First-principles data

compound, system, theory, remark, result
"SiH2Cl2 adsorbed on GaAs(110), with one OH on each top Ga and one H on each top As", "coverage 0.74 per nm², intact", HSE06-D3//r2SCAN+rVV10, "not checked against measurements; the surface is metastable, as it has a lower form; at best metastable, as a reacted form is lower in r2SCAN+rVV10", adsorption energy E_ads (negative = exothermic) -0.81 eV
Si-H cleavage by HF2⁻(aq) in Si(SiH3)3-H (cluster model for Si), "4 further explicit waters, etchant at 1 mol/L, associative path", ωB97M-V/SMD//B3LYP-D4, this method missed its lab check, "activation free energy at 25 °C (largest rise from the reactants or any earlier minimum) 87.8 kJ mol⁻¹; base-10 logarithm of the per-bond Eyring rate in s⁻¹ at 25 °C and an etchant concentration of 1 mol L⁻¹ -2.6; log_10 of the second-order transition-state theory rate constant per bond in M⁻¹ s⁻¹ (25 °C, dilute limit) -2.6"